Simulation summary

| Compound | System | Theory | Remark | Result |
|---|---|---|---|---|
| InGaZnO₄ (amorphous, low density, 5.24 g/cm³) | O atom (neighbours Zn at 2.03 Å (which has 4 O), Zn at 2.05 Å (4 O), In at 2.16 Å (5 O), In at 2.26 Å (5 O); 2.39 Å from the defect) at interstitial H (charge 0; as H on metal; nearest metals Zn at 1.7 Å, Zn at 1.8 Å, In at 3.0 Å, Zn at 3.1 Å and Ga at 3.5 Å) | r²SCAN | a learned potential made the glass; the structure isn't a minimum in HSE06; this form is never the stable one in HSE06 | l = 0 component of the spin population in the atom's PAW augmentation sphere 0.005 electrons; p-electron spin moment of the atom within its PAW sphere 0.120 electrons |
| amorphous mixed oxide of indium, gallium and zinc in the atomic proportions 1:3:2 | O atom (neighbours Ga at 1.85 Å (which has 4 O), Zn at 2.07 Å (5 O), In at 2.09 Å (5 O); 2.71 Å from the defect) at an O vacancy (charge +1; the missing O was bonded to 2 In, 1 Ga and 1 Zn; nearest metals In at 2.1 Å, Zn at 2.2 Å, In at 2.4 Å, Ga at 3.0 Å and Zn at 3.1 Å) | r²SCAN | a learned potential made the glass; this form is never the stable one in HSE06 | l = 0 component of the spin population in the atom's PAW augmentation sphere 0.009 electrons; p-electron spin moment of the atom within its PAW sphere 0.044 electrons |
| amorphous gallium zinc oxide with an atomic Ga:Zn ratio of 5:1 | O atom (neighbours Ga at 1.84 Å (which has 5 O), Ga at 1.89 Å (3 O), Zn at 1.97 Å (5 O); 3.1 Å from the defect) at an O vacancy holding one H (charge 0; as H on metal; the missing O was bonded to 2 Ga and 1 Zn; nearest metals Ga at 1.9 Å, Ga at 2.0 Å, Zn at 2.3 Å, Ga at 3.2 Å and Ga at 3.3 Å) | HSE06 on r2SCAN geometries | a learned potential made the glass; it may ionize in a larger cell; this form is never the stable one in HSE06 | l = 0 component of the spin population in the atom's PAW augmentation sphere 0.008 electrons; p-electron spin moment of the atom within its PAW sphere 0.047 electrons |
| amorphous In-Ga oxide (In:Ga = 1:1) | In atom (neighbours O at 2.11, 2.12, 2.15, 2.16, 2.21 and 2.43 Å; nearest metal Ga at 2.94 Å; 4.99 Å from the defect) at an O vacancy (charge +1; the missing O was bonded to 1 In and 2 Ga; nearest metals Ga at 1.7 Å, In at 1.9 Å, Ga at 2.6 Å, Ga at 3.3 Å and In at 3.4 Å) | r²SCAN | a learned potential made the glass; this form is never the stable one in HSE06 | l = 0 component of the spin population in the atom's PAW augmentation sphere 0.002 electrons; p-electron spin moment of the atom within its PAW sphere 0.001 electrons; net spin of d character in the atom's projector augmented-wave sphere 0.001 electrons |
| amorphous In-Ga-Zn oxide (In:Ga:Zn = 1:2:1) | Zn atom (neighbours O at 1.91, 1.93 and 1.94 Å; nearest metal Ga at 2.79 Å; 1.96 Å from the defect) at an O vacancy (charge +1; the missing O was bonded to 1 In, 2 Ga and 1 Zn; nearest metals Ga at 1.9 Å, Zn at 2.0 Å, In at 2.3 Å, Ga at 2.5 Å and Ga at 3.1 Å) | HSE06 on r2SCAN geometries | a learned potential made the glass; this form is never the stable one in HSE06 | l = 0 component of the spin population in the atom's PAW augmentation sphere 0.019 electrons; p-electron spin moment of the atom within its PAW sphere 0.036 electrons; net spin of d character in the atom's projector augmented-wave sphere 0.015 electrons |
| amorphous mixed oxide of indium, gallium and zinc in the atomic proportions 1:3:6 | In atom (neighbours O at 2.09, 2.10, 2.11, 2.24, 2.30 and 2.31 Å; nearest metal Zn at 2.98 Å; 4.73 Å from the defect) at an O vacancy (charge +1; the missing O was bonded to 4 Zn; nearest metals Zn at 1.8 Å, Zn at 2.1 Å, Zn at 2.7 Å, Zn at 2.8 Å and Ga at 3.5 Å) | r²SCAN | a learned potential made the glass; this form is never the stable one in HSE06 | l = 0 component of the spin population in the atom's PAW augmentation sphere 0.002 electrons; p-electron spin moment of the atom within its PAW sphere 0.000 electrons; net spin of d character in the atom's projector augmented-wave sphere 0.000 electrons |
| amorphous mixed oxide of indium, gallium and zinc in the atomic proportions 2:1:2 | Zn atom (neighbours O at 1.97, 1.98, 1.99 and 2.09 Å; nearest metal Zn at 2.89 Å; 4.09 Å from the defect) at interstitial H (charge 0; as H on metal; nearest metals Zn at 1.7 Å, Ga at 3.0 Å, Zn at 3.4 Å, In at 3.4 Å and In at 3.5 Å) | HSE06 on r2SCAN geometries | a learned potential made the glass; the structure isn't a minimum in HSE06; this form is never the stable one in HSE06 | l = 0 component of the spin population in the atom's PAW augmentation sphere 0.000 electrons; p-electron spin moment of the atom within its PAW sphere 0.000 electrons; net spin of d character in the atom's projector augmented-wave sphere 0.002 electrons |
| amorphous Ga₂O₃ | O atom (neighbours Ga at 1.85 Å (which has 5 O), Ga at 1.95 Å (5 O), Ga at 2.02 Å (5 O); H at 2.28 Å; 2.28 Å from the defect) at interstitial H (charge 0; as unbonded H; nearest metals Ga at 2.4 Å, Ga at 2.4 Å, Ga at 2.5 Å, Ga at 2.7 Å and Ga at 3.0 Å) | LAK on r2SCAN geometries | a learned potential made the glass; this form is never the stable one in HSE06 | l = 0 component of the spin population in the atom's PAW augmentation sphere 0.004 electrons; p-electron spin moment of the atom within its PAW sphere 0.072 electrons |
| amorphous gallium zinc oxide with an atomic Ga:Zn ratio of 2:1 | O atom (neighbours Zn at 1.93 Å (which has 4 O), Ga at 1.96 Å (4 O), Zn at 2.04 Å (4 O), Zn at 2.19 Å (5 O); 3.26 Å from the defect) at an O vacancy (charge +1; the missing O was bonded to 1 Ga and 2 Zn; nearest metals Zn at 1.5 Å, Ga at 2.0 Å, Zn at 2.8 Å, Ga at 3.0 Å and Zn at 3.1 Å) | LAK on r2SCAN geometries | a learned potential made the glass; this form is never the stable one in HSE06 | l = 0 component of the spin population in the atom's PAW augmentation sphere 0.004 electrons; p-electron spin moment of the atom within its PAW sphere 0.057 electrons |
| amorphous mixed oxide of indium, gallium and zinc in the atomic proportions 1:4:1 | O atom (neighbours Ga at 1.83 Å (which has 4 O), Zn at 1.97 Å (6 O), In at 2.08 Å (4 O); 3.33 Å from the defect) at an O vacancy (charge +1; the missing O was bonded to 1 In, 1 Ga and 1 Zn; nearest metals In at 2.0 Å, Ga at 2.1 Å, Zn at 2.2 Å, Ga at 3.3 Å and Ga at 3.7 Å) | r²SCAN | a learned potential made the glass; this form is never the stable one in HSE06 | l = 0 component of the spin population in the atom's PAW augmentation sphere 0.005 electrons; p-electron spin moment of the atom within its PAW sphere 0.045 electrons |
| amorphous mixed oxide of indium, gallium and zinc in the atomic proportions 2:3:1 | O atom (neighbours Ga at 1.87 Å (which has 4 O), In at 2.09 Å (4 O), In at 2.14 Å (5 O); 2.57 Å from the defect) at an O vacancy holding one H (charge 0; as H on metal; the missing O was bonded to 2 In, 1 Ga and 1 Zn; nearest metals In at 1.9 Å, In at 2.0 Å, In at 2.6 Å, In at 2.8 Å and Ga at 3.4 Å) | HSE06 on r2SCAN geometries | a learned potential made the glass; this form is never the stable one in HSE06 | l = 0 component of the spin population in the atom's PAW augmentation sphere 0.008 electrons; p-electron spin moment of the atom within its PAW sphere 0.070 electrons |